PBE0-D3(BJ)/SMD//B3LYP-D4 run on Ge-Ge bond cleavage by F⁻ in the germanium cluster model Ge(GeH3)(OH)F-GeH3 in water, associative pathway, 3 additional explicit waters, etchant concentration 1 mol/L (remark: this method missed its lab check) finished: Gibbs energy of the reactant complex relative to the separated reactants (25 °C) = 24.5 kJ/mol, Gibbs energy of the first transition state relative to the separated reactants (Ge-F forms, 25 °C) = 27.2 kJ/mol, Gibbs energy of the first intermediate relative to the separated reactants (adduct, 25 °C) = 22.3 kJ/mol, Gibbs energy of the second transition state relative to the separated reactants (Ge-O forms and Ge-Ge breaks, 25 °C) = 133.2 kJ/mol, Gibbs energy of the second intermediate relative to the separated reactants (with the bond broken and a new group on the center, 25 °C) = 113.5 kJ/mol, Gibbs energy of the third transition state relative to the separated reactants (H transfer, 25 °C) = 118.3 kJ/mol
PBE0-D3(BJ)/SMD//B3LYP-D4 run on aqueous cleavage of the Si-H bond of SiH2(NH2)-H (a cluster model of hydrogen-rich nitride or polysilazane) by HF, associative pathway, 3 additional explicit waters, etchant concentration 1 mol/L (remark: this method missed its lab check) finished: Gibbs energy of the reactant complex relative to the separated reactants (25 °C) = 6.0 kJ/mol, Gibbs energy of the first transition state relative to the separated reactants (Si-F forms, 25 °C) = 24.5 kJ/mol, Gibbs energy of the first intermediate relative to the separated reactants (adduct, 25 °C) = -44.1 kJ/mol, Gibbs energy of the second transition state relative to the separated reactants (Si-O forms, 25 °C) = 8.3 kJ/mol, Gibbs energy of the second intermediate relative to the separated reactants (adduct, 25 °C) = 4.3 kJ/mol, Gibbs energy of the third transition state relative to the separated reactants (Si-H breaks and 3 H transfers, 25 °C) = 47.8 kJ/mol
ωB97M-V/SMD//B3LYP-D4 run on NH4⁺-assisted Si–Ge cleavage by aqueous HF2⁻ in the SiH3-GeH3 model of SiGe, with 3 extra water molecules treated explicitly, 1 mol L⁻¹ preassembled etchant, via an associative pathway (remark: this method missed its lab check) finished: Gibbs energy of the reactant complex relative to the separated reactants (25 °C) = 28.3 kJ/mol, Gibbs energy of the first transition state relative to the separated reactants (Si-F forms and 2 H transfers, 25 °C) = 73.2 kJ/mol, Gibbs energy of the first intermediate relative to the separated reactants (adduct, 25 °C) = 61.0 kJ/mol, Gibbs energy of the second intermediate relative to the separated reactants (with the bond broken and a new group on the center, 25 °C) = 72.8 kJ/mol, Gibbs energy of the third transition state relative to the separated reactants (H transfer, 25 °C) = 77.3 kJ/mol, Gibbs energy of the product complex relative to the separated reactants (25 °C) = -62.3 kJ/mol
DLPNO-CCSD(T)/CBS//B3LYP-D4 plus ωB97M-V/SMD solvation run on Si–H bond cleavage in the silicon cluster model Si(SiH3)3-H by OH⁻ in aqueous solution, no additional explicit waters, 1 M etchant, associative pathway (remark: this method missed its lab check; with so few waters the separated reactants lie too high, so the etchant seems too reactive) finished: Gibbs energy of the reactant complex relative to the separated reactants (25 °C) = 17.6 kJ/mol, Gibbs energy of the intermediate relative to the separated reactants (adduct, 25 °C) = -7.5 kJ/mol, Gibbs energy of the second transition state relative to the separated reactants (Si-H breaks and H transfer, 25 °C) = 37.0 kJ/mol, Gibbs energy of the product complex relative to the separated reactants (25 °C) = -71.7 kJ/mol
ωB97M-V/SMD//B3LYP-D4 run on aqueous hydrolysis of the silicon model compound SiH2(SiH3)-SiH3 at the Si-Si bond, microsolvated with 1 extra H2O, in neat H2O, adduct-free direct route (remark: this method missed its lab check) finished: Gibbs energy of the reactant complex relative to the separated reactants (25 °C) = 20.3 kJ/mol, Gibbs energy of the transition state relative to the separated reactants (Si-O forms, Si-Si breaks and H transfer, 25 °C) = 158.5 kJ/mol, Gibbs energy of the product complex relative to the separated reactants (25 °C) = -44.4 kJ/mol
ωB97M-V/SMD//B3LYP-D4 run on H3O⁺-assisted hydrolytic Si–C bond rupture in aqueous medium (Si(OH)3-CH2Si(OH)3 cluster for SiC or SiCO), dissociative reaction path, 1 M etchant, 3 added explicit waters (remark: this method missed its lab check; probably too high, as the hydronium must stay beside the bond) finished: Gibbs energy of the reactant complex relative to the separated reactants (25 °C) = 31.3 kJ/mol, Gibbs energy of the first transition state relative to the separated reactants (H transfer, 25 °C) = 164.2 kJ/mol, Gibbs energy of the first intermediate relative to the separated reactants (with the bond whole, 25 °C) = 138.4 kJ/mol, Gibbs energy of the second transition state relative to the separated reactants (Si-C breaks and H transfer, 25 °C) = 157.1 kJ/mol, Gibbs energy of the second intermediate relative to the separated reactants (with the bond broken and nothing in its place, 25 °C) = 142.5 kJ/mol, Gibbs energy of the product complex relative to the separated reactants (25 °C) = -49.5 kJ/mol
ωB97M-V/SMD//B3LYP-D4 run on aqueous cleavage of the Si-H bond of SiH-H on an edge of a ten-atom cage cut from silicon and capped with H, as on a (100) face (a cluster model of silicon) by HF with H3O⁺, 1 M pre-complexed etchant, +3 explicit H2O, direct reaction, no adduct formed (remark: this method missed its lab check) finished: Gibbs energy of the reactant complex relative to the separated reactants (25 °C) = 32.5 kJ/mol, Gibbs energy of the transition state relative to the separated reactants (Si-F forms, Si-H breaks and 3 H transfers, 25 °C) = 98.7 kJ/mol, Gibbs energy of the product complex relative to the separated reactants (25 °C) = -40.7 kJ/mol
ωB97M-V/SMD//B3LYP-D4 run on cleavage of the Ga–O bond by aqueous F⁻ in the GaCl2(H2O)-OGa(OH)2(H2O) cluster model of Ga2O3, plus 3 explicit H2O, etchant conc. 1 M, route beginning with attachment of the incoming group to the metal (remark: this method missed its lab check; includes the metal's uptake of water; the metal may hold too few waters; forms with a further bridge, which can be much lower, were left out) finished: Gibbs energy of the reactant complex relative to the separated reactants (25 °C) = 0.2 kJ/mol, Gibbs energy of the first transition state relative to the separated reactants (Ga-F forms, 25 °C) = 15.4 kJ/mol, Gibbs energy of the intermediate relative to the separated reactants (with the bond whole and a new group other than water on the metal, 25 °C) = -18.4 kJ/mol, Gibbs energy of the second transition state relative to the separated reactants (Ga-O breaks, 25 °C) = 7.0 kJ/mol, Gibbs energy of the product complex relative to the separated reactants (25 °C) = -7.4 kJ/mol
ωB97M-V/SMD//B3LYP-D4 run on aqueous oxidation of the Si-H bond of Si(CH3)3-H (a cluster model of hydrogen-rich SiC or SiCO) by H2O2, microsolvated by 3 additional waters, 1 mol/L etchant, concerted oxidation (remark: this method missed its lab check) finished: Gibbs energy of the reactant complex relative to the separated reactants (25 °C) = 27.6 kJ/mol, Gibbs energy of the product complex relative to the separated reactants (25 °C) = -419.5 kJ/mol
ωB97M-V/SMD//B3LYP-D4 run on the aqueous cleavage of the Ti-N bond of TiF3-NH2 (a cluster model of the oxidised surface of a nitride of Ti) by H2O2 (keeping its O-O bond), 3 further explicit waters, etchant at 1 mol/L, a path on which the metal first binds the new group (remark: this method missed its lab check; includes the metal's uptake of water; the metal may hold too few waters) finished: Gibbs energy of the reactant complex relative to the separated reactants (25 °C) = -101.9 kJ/mol, Gibbs energy of the first intermediate relative to the separated reactants (with the bond whole and a new group other than water on the metal, 25 °C) = -90.4 kJ/mol, Gibbs energy of the second transition state relative to the separated reactants (3 H transfers, 25 °C) = -67.6 kJ/mol, Gibbs energy of the second intermediate relative to the separated reactants (with the bond whole and a new group other than water on the metal, 25 °C) = -114.0 kJ/mol, Gibbs energy of the third transition state relative to the separated reactants (Ti-N breaks and H transfer, 25 °C) = -69.7 kJ/mol, Gibbs energy of the product complex relative to the separated reactants (25 °C) = -139.0 kJ/mol
LC-ωPBE-D3(BJ)/SMD//B3LYP-D4 run on aqueous-phase Si–H bond breaking induced by NH2O⁻ in the SiH(GeH3)2–H cluster representing SiGe, associative pathway, 3 additional explicit waters, etchant concentration 1 mol/L (remark: this method missed its lab check) finished: Gibbs energy of the reactant complex relative to the separated reactants (25 °C) = 28.0 kJ/mol, Gibbs energy of the intermediate relative to the separated reactants (adduct, 25 °C) = 12.1 kJ/mol, Gibbs energy of the second transition state relative to the separated reactants (Si-H breaks and 2 H transfers, 25 °C) = 78.7 kJ/mol, Gibbs energy of the product complex relative to the separated reactants (25 °C) = -38.1 kJ/mol
ωB97M-V/C-PCM//B3LYP-D4 run on Si–Cl bond-breaking reaction of Si(SiH3)3–Cl, a cluster model for Si following halogen-based etching, with HF2⁻(aq), cluster-continuum, 1 added explicit waters, etchant at 1 M, addition–elimination via an adduct (remark: this method missed its lab check; with so few waters the separated reactants lie too high, so the etchant seems too reactive) finished: Gibbs energy of the reactant complex relative to the separated reactants (25 °C) = 16.3 kJ/mol, Gibbs energy of the first transition state relative to the separated reactants (Si-F forms, 25 °C) = 17.1 kJ/mol, Gibbs energy of the intermediate relative to the separated reactants (adduct, 25 °C) = -21.0 kJ/mol, Gibbs energy of the product complex relative to the separated reactants (25 °C) = -28.7 kJ/mol
LC-ωPBE-D3(BJ)/SMD//B3LYP-D4 run on Si-H bond cleavage in Si(SiH3)3-H (Si cluster model) by aqueous HF, associative pathway, 2 additional explicit waters, etchant concentration 1 mol/L (remark: this method missed its lab check) finished: Gibbs energy of the reactant complex relative to the separated reactants (25 °C) = 29.8 kJ/mol, Gibbs energy of the intermediate relative to the separated reactants (adduct, 25 °C) = 124.0 kJ/mol, Gibbs energy of the second transition state relative to the separated reactants (Si-H breaks and 2 H transfers, 25 °C) = 141.6 kJ/mol, Gibbs energy of the product complex relative to the separated reactants (25 °C) = -16.6 kJ/mol
PBE0-D3(BJ)/SMD//B3LYP-D4 run on aqueous cleavage of the Si-As bond of SiH2(OH)-AsH2 (a cluster model of arsenic-doped silicon) by HF with H3O⁺, with 3 extra water molecules treated explicitly, 1 mol L⁻¹ preassembled etchant, via an associative pathway (remark: this method missed its lab check) finished: Gibbs energy of the reactant complex relative to the separated reactants (25 °C) = 17.4 kJ/mol, Gibbs energy of the first transition state relative to the separated reactants (Si-F forms and 3 H transfers, 25 °C) = 52.5 kJ/mol, Gibbs energy of the first intermediate relative to the separated reactants (adduct, 25 °C) = 18.7 kJ/mol, Gibbs energy of the second transition state relative to the separated reactants (H transfer, 25 °C) = 49.5 kJ/mol, Gibbs energy of the second intermediate relative to the separated reactants (adduct, 25 °C) = 24.2 kJ/mol, Gibbs energy of the third intermediate relative to the separated reactants (adduct, 25 °C) = 33.8 kJ/mol
PBE0-D3(BJ)/SMD//B3LYP-D4 run on aqueous Hf–N bond cleavage by H2O in HfF3-NH2 (oxidized Hf nitride surface cluster), extra explicit H2O: 3, medium: pure water, reaction: hydrolysis (remark: this method missed its lab check; includes the metal's uptake of water; the metal may hold too few waters) finished: Gibbs energy of the reactant complex relative to the separated reactants (25 °C) = -142.1 kJ/mol, Gibbs energy of the transition state relative to the separated reactants (Hf-N breaks, 25 °C) = -92.2 kJ/mol, Gibbs energy of the product complex relative to the separated reactants (25 °C) = -146.4 kJ/mol
LC-ωPBE-D3(BJ)/SMD//B3LYP-D4 run on Si–Si oxidation by HO2⁻(aq) in silicon modeled as the Si(OH)3-SiH(SiH3)2 cluster, 3 additional explicit water molecules, 1 M etchant, stepwise oxidation (remark: this method missed its lab check) finished: Gibbs energy of the reactant complex relative to the separated reactants (25 °C) = -17.7 kJ/mol, Gibbs energy of the first transition state relative to the separated reactants (Si-O forms, 25 °C) = 23.7 kJ/mol, Gibbs energy of the intermediate relative to the separated reactants (adduct, 25 °C) = 6.6 kJ/mol, Gibbs energy of the second transition state relative to the separated reactants (Si-O forms, Si-Si breaks, O-O breaks and H transfer, 25 °C) = 43.0 kJ/mol, Gibbs energy of the product complex relative to the separated reactants (25 °C) = -528.0 kJ/mol
r2SCAN-D4/SMD//B3LYP-D4 run on neutral In–O bond hydrolysis in InF2(H2O)–OIn(OH)2(H2O) (In2O3 cluster model) in water, extra explicit H2O: 3, medium: pure water, reaction: hydrolysis (remark: this method missed its lab check; includes the metal's uptake of water; the metal may hold too few waters; forms with a further bridge, which can be much lower, were left out) finished: Gibbs energy of the reactant complex relative to the separated reactants (25 °C) = -89.7 kJ/mol, Gibbs energy of the transition state relative to the separated reactants (In-O breaks, 25 °C) = -48.8 kJ/mol, Gibbs energy of the product complex relative to the separated reactants (25 °C) = -59.8 kJ/mol
ωB97M-V/SMD//B3LYP-D4 run on H3O⁺-mediated hydrolytic rupture of the W–N bond of the oxidized tungsten nitride surface model WO2(OH)-NHWO2OH in aqueous acid, 1 M etchant, +3 explicit H2O, hydrolytic cleavage (remark: this method missed its lab check; includes the metal's uptake of water; the metal may hold too few waters; forms with a further bridge, which can be much lower, were left out) finished: Gibbs energy of the reactant complex relative to the separated reactants (25 °C) = -48.7 kJ/mol, Gibbs energy of the transition state relative to the separated reactants (W-N breaks, 25 °C) = -5.6 kJ/mol, Gibbs energy of the product complex relative to the separated reactants (25 °C) = -91.7 kJ/mol
r2SCAN-D4/SMD//B3LYP-D4 run on Si cluster model (ten-atom cage, H-capped as for a (100) face), edge Si(OH)-H, Si-H bond cleavage by NH2O⁻ in water, associative pathway, 3 additional explicit waters, etchant concentration 1 mol/L (remark: this method missed its lab check) finished: Gibbs energy of the reactant complex relative to the separated reactants (25 °C) = -24.7 kJ/mol, Gibbs energy of the first transition state relative to the separated reactants (Si-O forms and H transfer, 25 °C) = 13.5 kJ/mol, Gibbs energy of the intermediate relative to the separated reactants (adduct, 25 °C) = -13.0 kJ/mol, Gibbs energy of the second transition state relative to the separated reactants (Si-H breaks and 2 H transfers, 25 °C) = 23.0 kJ/mol, Gibbs energy of the product complex relative to the separated reactants (25 °C) = -96.5 kJ/mol
PBE0-D3(BJ)/SMD//B3LYP-D4 run on the aqueous cleavage of the Si-Ge bond of Si(GeH3)(OH)2-GeH3 (a cluster model of SiGe) by OH⁻, no further explicit waters, etchant at 1 mol/L, associative path (remark: this method missed its lab check; with so few waters the separated reactants lie too high, so the etchant seems too reactive) finished: Gibbs energy of the reactant complex relative to the separated reactants (25 °C) = -60.1 kJ/mol, Gibbs energy of the first transition state relative to the separated reactants (Si-O forms and H transfer, 25 °C) = 0.4 kJ/mol, Gibbs energy of the first intermediate relative to the separated reactants (adduct, 25 °C) = -53.9 kJ/mol, Gibbs energy of the second intermediate relative to the separated reactants (with the bond broken and a new group on the center, 25 °C) = -89.7 kJ/mol, Gibbs energy of the third transition state relative to the separated reactants (H transfer, 25 °C) = -76.4 kJ/mol, Gibbs energy of the product complex relative to the separated reactants (25 °C) = -123.9 kJ/mol
PBE0-D3(BJ)/SMD//B3LYP-D4 run on aqueous reaction of HF2⁻ and NH4⁺ with Si(NHSiH3)2(NH2)-NH2 (a model cluster for Si3N4) that breaks the Si–N bond, with 3 extra water molecules treated explicitly, 1 mol L⁻¹ preassembled etchant, via an associative pathway (remark: this method missed its lab check) finished: Gibbs energy of the reactant complex relative to the separated reactants (25 °C) = 3.7 kJ/mol, Gibbs energy of the first transition state relative to the separated reactants (Si-F forms, 25 °C) = 27.0 kJ/mol, Gibbs energy of the intermediate relative to the separated reactants (adduct, 25 °C) = -32.0 kJ/mol, Gibbs energy of the second transition state relative to the separated reactants (Si-N breaks, 25 °C) = -8.1 kJ/mol, Gibbs energy of the product complex relative to the separated reactants (25 °C) = -66.6 kJ/mol
r2SCAN-D4/SMD//B3LYP-D4 run on Y–O bond cleavage in Y(OH)F(H2O)-OY(OH)2(H2O) (a cluster model of Y2O3) by HCl in aqueous solution, microsolvated by 3 additional H2O, c(preassociated etchant) = 1 mol/L, entering ligand first adds to the metal center (remark: this method missed its lab check; includes the metal's uptake of water; the metal may hold too few waters; forms with a further bridge, which can be much lower, were left out) finished: Gibbs energy of the reactant complex relative to the separated reactants (25 °C) = -135.0 kJ/mol, Gibbs energy of the first transition state relative to the separated reactants (Y-Cl forms, 25 °C) = -114.5 kJ/mol, Gibbs energy of the product complex relative to the separated reactants (25 °C) = -110.7 kJ/mol
PBE0-D3(BJ)/SMD//B3LYP-D4 run on Si–N bond cleavage in the silicon nitride cluster model Si(NHSiH3)F2-NHSiH3 by HF with HCl in aqueous solution, with 3 extra water molecules treated explicitly, 1 mol L⁻¹ preassembled etchant, via an associative pathway (remark: this method missed its lab check) finished: Gibbs energy of the reactant complex relative to the separated reactants (25 °C) = 23.6 kJ/mol, Gibbs energy of the first transition state relative to the separated reactants (Si-F forms and H transfer, 25 °C) = 44.7 kJ/mol, Gibbs energy of the first intermediate relative to the separated reactants (adduct, 25 °C) = -9.0 kJ/mol, Gibbs energy of the second intermediate relative to the separated reactants (adduct, 25 °C) = -8.6 kJ/mol, Gibbs energy of the second transition state relative to the separated reactants (2 H transfers, 25 °C) = 0.3 kJ/mol, Gibbs energy of the third intermediate relative to the separated reactants (adduct, 25 °C) = -9.7 kJ/mol
DLPNO-CCSD(T)/CBS//B3LYP-D4 plus ωB97M-V/SMD solvation run on the aqueous cleavage of the Si-O bond of Si(OH)3-OC2H5 (a cluster model of deposited SiO2) by OH⁻, 3 further explicit waters, etchant at 1 mol/L, associative path (remark: this method missed its lab check) finished: Gibbs energy of the reactant complex relative to the separated reactants (25 °C) = -8.2 kJ/mol, Gibbs energy of the first transition state relative to the separated reactants (Si-O forms, 25 °C) = 43.3 kJ/mol, Gibbs energy of the intermediate relative to the separated reactants (adduct, 25 °C) = 11.8 kJ/mol, Gibbs energy of the second transition state relative to the separated reactants (Si-O breaks, 25 °C) = 38.3 kJ/mol, Gibbs energy of the product complex relative to the separated reactants (25 °C) = -11.9 kJ/mol
LC-ωPBE-D3(BJ)/SMD//B3LYP-D4 run on the aqueous cleavage of the Si-Si bond of Si(SiH3)F2-SiH3 (a cluster model of silicon) by F⁻, no further explicit waters, etchant at 1 mol/L, associative path (remark: this method missed its lab check; with so few waters the separated reactants lie too high, so the etchant seems too reactive) finished: Gibbs energy of the reactant complex relative to the separated reactants (25 °C) = 17.6 kJ/mol, Gibbs energy of the intermediate relative to the separated reactants (adduct, 25 °C) = -84.9 kJ/mol, Gibbs energy of the product complex relative to the separated reactants (25 °C) = -0.6 kJ/mol
r2SCAN-D4/SMD//B3LYP-D4 run on oxidative attack of peracetic acid on the Ge–Si bond of Ge(SiH3)(OH)F–SiH3 (a cluster mimicking SiGe) in aqueous medium, 3 additional explicit water molecules, 1 M etchant, stepwise oxidation (remark: this method missed its lab check) finished: Gibbs energy of the reactant complex relative to the separated reactants (25 °C) = 13.9 kJ/mol, Gibbs energy of the first transition state relative to the separated reactants (Si-O forms and 3 H transfers, 25 °C) = 50.6 kJ/mol, Gibbs energy of the intermediate relative to the separated reactants (with the bond whole, 25 °C) = 44.5 kJ/mol, Gibbs energy of the second transition state relative to the separated reactants (Ge-O forms, Ge-Si breaks, O-O breaks and 2 H transfers, 25 °C) = 51.8 kJ/mol, Gibbs energy of the product complex relative to the separated reactants (25 °C) = -436.1 kJ/mol
PBE0-D3(BJ)/SMD//B3LYP-D4 run on the aqueous cleavage of the Si-H bond of Si(SiH3)F2-H (a cluster model of silicon) by F⁻ with NH4⁺, 3 further explicit waters, etchant at 1 mol/L, its parts already together, associative path (remark: this method missed its lab check) finished: Gibbs energy of the reactant complex relative to the separated reactants (25 °C) = 31.7 kJ/mol, Gibbs energy of the first transition state relative to the separated reactants (Si-F forms and Si-O forms, 25 °C) = 62.6 kJ/mol, Gibbs energy of the intermediate relative to the separated reactants (adduct, 25 °C) = 22.6 kJ/mol, Gibbs energy of the second transition state relative to the separated reactants (Si-H breaks and 3 H transfers, 25 °C) = 66.0 kJ/mol, Gibbs energy of the product complex relative to the separated reactants (25 °C) = -94.7 kJ/mol
LC-ωPBE-D3(BJ)/SMD//B3LYP-D4 run on H3O⁺-mediated hydrolytic rupture of the Sn–N bond of the oxidized tin nitride surface model SnF3-NHSn(OH)3 in aqueous acid, 1 M etchant, +3 explicit H2O, hydrolytic cleavage (remark: this method missed its lab check; includes the metal's uptake of water; the metal may hold too few waters; forms with a further bridge, which can be much lower, were left out) finished: Gibbs energy of the reactant complex relative to the separated reactants (25 °C) = -170.4 kJ/mol, Gibbs energy of the transition state relative to the separated reactants (Sn-N breaks and H transfer, 25 °C) = -75.5 kJ/mol, Gibbs energy of the product complex relative to the separated reactants (25 °C) = -182.1 kJ/mol
LC-ωPBE-D3(BJ)/SMD//B3LYP-D4 run on neutral Sc–N bond hydrolysis in ScF2(H2O)–NHSc(OH)2(H2O) (ScN cluster model) in water, extra explicit H2O: 3, medium: pure water, reaction: hydrolysis (remark: this method missed its lab check; includes the metal's uptake of water; the metal may hold too few waters; forms with a further bridge, which can be much lower, were left out) finished: Gibbs energy of the reactant complex relative to the separated reactants (25 °C) = -72.6 kJ/mol, Gibbs energy of the transition state relative to the separated reactants (Sc-N breaks and H transfer, 25 °C) = -27.0 kJ/mol, Gibbs energy of the product complex relative to the separated reactants (25 °C) = -139.6 kJ/mol
LC-ωPBE-D3(BJ)/SMD//B3LYP-D4 run on aqueous Mo–N bond cleavage by H2O in MoO2(OH)-NHMoO2OH (oxidized Mo nitride surface cluster), extra explicit H2O: 3, medium: pure water, reaction: hydrolysis (remark: this method missed its lab check; includes the metal's uptake of water; the metal may hold too few waters; forms with a further bridge, which can be much lower, were left out) finished: Gibbs energy of the reactant complex relative to the separated reactants (25 °C) = -28.4 kJ/mol, Gibbs energy of the transition state relative to the separated reactants (Mo-N breaks, 25 °C) = -4.9 kJ/mol, Gibbs energy of the product complex relative to the separated reactants (25 °C) = -87.9 kJ/mol
PBE0-D3(BJ)/SMD//B3LYP-D4 run on aqueous cleavage of the Si-H bond of Si(OSiH3)2(SiH3)-H (a cluster model of silicon's native oxide) by acid hydrolysis with H3O⁺, direct mechanism with no adduct intermediate, 3 additional explicit waters, etchant concentration 1 mol/L (remark: this method missed its lab check; probably too high, as the hydronium must stay beside the bond) finished: Gibbs energy of the reactant complex relative to the separated reactants (25 °C) = 38.8 kJ/mol, Gibbs energy of the transition state relative to the separated reactants (Si-O forms, Si-H breaks and 3 H transfers, 25 °C) = 115.3 kJ/mol, Gibbs energy of the product complex relative to the separated reactants (25 °C) = -39.4 kJ/mol
PBE0-D3(BJ)/SMD//B3LYP-D4 run on aqueous-phase oxidation of AlCl2(H2O)-PH2 (a model cluster for AlP) with Br2 at the Al-P bond, 3 additional explicit water molecules, 1 M etchant, stepwise oxidation (remark: this method missed its lab check; includes the metal's uptake of water; the metal may hold too few waters) finished: Gibbs energy of the reactant complex relative to the separated reactants (25 °C) = -12.8 kJ/mol, Gibbs energy of the intermediate relative to the separated reactants (with the bond whole and no new group other than water on the metal after the oxidant has split, 25 °C) = -245.1 kJ/mol, Gibbs energy of the second transition state relative to the separated reactants (Al-P breaks, 25 °C) = -236.5 kJ/mol, Gibbs energy of the product complex relative to the separated reactants (25 °C) = -261.4 kJ/mol